First-principles data

We ran G0W0 from r2SCAN + r2SCAN relaxation energies on an interstitial Pd atom in boron nitride in F-43m (remark: a lower state may be missing; less sure for a partly filled d or f shell; an unsure finite-size correction; the host's gap may be too narrow; not converged with the cell's size; not checked against measurements) and found that its triple donor level (3+/2+) above E<sub>v</sub> is 0.99 eV.

When the Mo_Ti substitutional defect at the (113) twin boundary in C54-type TiSi<sub>2</sub> (boundary solute density of one atom per 0.72 nm², a, b and c assigned from shortest to longest axis) is calculated with RPBE (remark: not checked against measurements; the fracture surfaces are metastable), the Rice-Wang ΔW<sub>sep</sub> per solute, no solute migration to a better surface site after cleavage (< 0 embrittling) is 0.41 eV.

When a surface Zn atom (bonded to 3 O, and to N of the adsorbate; 0.1 Å above the adsorbate-free surface's top heavy atom; one of 2 alike) beside the adsorbed product of the step Sn(NMe2)4 → Sn(NMe2)3* + NMe2* on bare wurtzite ZnO(10-10) (coverage 0.75 per nm²) is calculated with r2SCAN on r2SCAN+rVV10 geometries (remark: the product may have lower forms), the Q<sub>Bader</sub> of Zn (ground state) is 1.24 e, the net Bader charge of the core-ionized zinc atom, core-hole charge included is 1.79 e and the highest minus lowest initial-state Zn 2p3/2 core-level shift (CLS) among like atoms is 0.16 eV.

When a slab model of the orthorhombic Pca21 HfO<sub>2</sub> (101) surface (free-standing, 8 cation layers) (polar along c, each face carrying 1 × 2 Cl in place of 1 O per 36 Å²) is calculated with r2SCAN+rVV10 (remark: not checked against measurements; it may have no barrier to the lower form; only metastable), the layer-averaged bond length for cation layer 1 (layer 1 at the positive polar face) is 2.152 angstrom, the layer-averaged bond length for cation layer 2 (layer 1 at the positive polar face) is 2.088 angstrom, the layer-averaged bond length for cation layer 3 (layer 1 at the positive polar face) is 2.128 angstrom, the layer-averaged bond length for cation layer 4 (layer 1 at the positive polar face) is 2.112 angstrom, the layer-averaged bond length for cation layer 5 (layer 1 at the positive polar face) is 2.114 angstrom and the layer-averaged bond length for cation layer 6 (layer 1 at the positive polar face) is 2.121 angstrom.

We ran HSE on C on O's site in monoclinic ZrO2 in P21/c (on the O site with 3 Zr neighbours at a mean 2.09 Å, net spin 1 μB at charge +3 and 2 μB at charge +2) (remark: it has rearranged away from the named sites; one charge is never the lowest (negative U); the spin is unsure; one vibration describes it poorly; such values missed their lab check) and found that its dimensionless Huang–Rhys coupling constant S for the defect relaxing in charge state +3 from its charge +2 geometry is 25, its effective vibrational quantum ħΩ at charge +3 along the generalized coordinate Q between charge states +3 and +2 is 82 meV and its effective vibrational quantum ħΩ at charge +2 along the generalized coordinate Q between charge states +3 and +2 is 33 meV.

When H<sub>2</sub>SO<sub>4</sub>-mediated Ta–O bond scission in the Ta<sub>2</sub>O<sub>5</sub> model cluster TaO(OH)<sub>2</sub>-OTaO(OH)<sub>2</sub> in water (microsolvated by 3 additional H2O, c(preassociated etchant) = 1 mol/L, entering ligand first adds to the metal center) is calculated with ωB97M-V/C-PCM//B3LYP-D4 (remark: this method missed its lab check; the change with temperature is unreliable; the metal has fewer neighbors than in many solids, so may react far more easily than its film; the metal may hold too few waters; ωB97M-V's barriers on metals are below measured ones; forms with a further bridge, which can be much lower, were left out), the log10 of the Eyring rate constant per bond (s⁻¹) at 80 °C and 1 M preassociated etchant is 0.8.

When the surface step H<sub>2</sub>* → 2 H* over mixed Al/Co-terminated CoAl(110) carrying 7.7 CH<sub>3</sub> per nm² (surface cell area 0.91 nm²) is calculated with optB88-vdW//rev-vdW-DF2 (remark: the same calculation in rev-vdW-DF2 missed its lab check on clean surfaces' barriers; the clean surface's value is doubtful; it binds differently on the clean surface), the coverage-induced shift of the transition-state energy from its clean-surface value, both relative to the gas phase is 1.18 eV.

We ran RPBE on Ni diffusing along the (10-12)[1-210] STGB of hcp Ru (remark: the same calculation in r2SCAN missed its lab check) and found that its energy difference between substitutional Ni and the most stable state of Ni there is 0.00 eV, its energy of the Ni_Ru–v_Ru pair above the most favourable Ni configuration there is 1.34 eV and its E(Ni interstitial or interstitialcy) − E(most stable Ni state there) is 3.03 eV.

When a free-standing (101) film of 6 cation layers cut from rutile (P42/mnm) GeO2 (2×1 cell, with 1 × (O replaced by 2 F) on each face per 46 Å² cell) is calculated with r2SCAN+rVV10 (remark: not checked against measurements), the interlayer spacing between cation layers 1 and 2 (numbered from the surface, averaged over both faces) is 2.406 angstrom, the interlayer spacing between cation layers 2 and 3 (numbered from the surface, averaged over both faces) is 2.411 angstrom and the interlayer spacing between cation layers 3 and 4 (numbered from the surface, averaged over both faces) is 2.408 angstrom.

We ran r2SCAN+rVV10 with HSE06 band edges on Ta on Cd's site in zinc-blende CdTe in F-43m and found that its ZPL position for electron capture by a center of charge +2 is 1.11 eV, its relaxation energy for electron capture in charge state +2 is 0.23 eV, its mean energy of the phonons coupled to electron capture by a center of charge +2 is 17 meV, its S (Huang–Rhys, lower bound) for e⁻ capture at q = +2 is 13.8, its classical barrier for electron capture by multiphonon emission at a center of charge +2 is 0.86 eV and its emission linewidth at 300 K for electron capture by the +2 charge state is 0.26 eV.

When BaZrO<sub>3</sub> in the perovskite structure with 1 Y and 1 F substituting for Zr and O, respectively, per 8 f.u. (stress-free monoclinic Cm phase, most stable ordering found, pseudocubic frame with a ≤ b ≤ c) is calculated with GGA-PBEsol (remark: not checked against measurements; the cell is polar, so this may be a frozen ferroelectric's response; includes local shifts around the defects), the ionic contribution to the polarization based on formal charges is 1.3 μC/cm².

We ran HSE on a defect pair of a P atom occupying a Si lattice site and an interstitial O atom in beta-silicon nitride (overall spin moment 0 μB when the defect charge is +1, 1 μB when it is 0, metastable arrangement when it is +1) (remark: it has rearranged away from the named sites; the pair isn't bound at some charges; the carrier changes its orbital on the way; one vibration describes it poorly; such barriers missed their lab check, and real ones can be far lower) and found that its classical h⁺ capture barrier (CCD curve crossing, q<sub>initial</sub> = 0) is 0.59 eV.